Simulation summary

Crystal	Space group	Functional	Result
Mg2CdZn2Se5	Imm2	PBEsol	mean atomic volume 24.9 Å³/atom
PbZnHgTe3	Imm2	HSE06@PBE	calculated energy gap 0.91 eV
beta-lead(IV) oxide	-	PBE	lowest ω_opt(Γ) (< 0 if imaginary) 42.76 cm⁻¹
B2 NiGa	Pm-3m	PBEsol	density of states within about 0.2 eV of the Fermi energy 0.426 states/eV per atom; avg. Fermi velocity vF 7.365 10⁵ m/s